optB88-vdW//r2SCAN+rVV10 gives pivalic acid adsorbed on amorphous SiO₂ with 4.1 OH per 100 Å² of surface (lateral cell area: 1.45 nm²) (remark: not checked against measurements; one patch of a glass that a learned potential made; the slab has a lower form) a molecular adsorption energy (negative if bound) of -1.47 eV.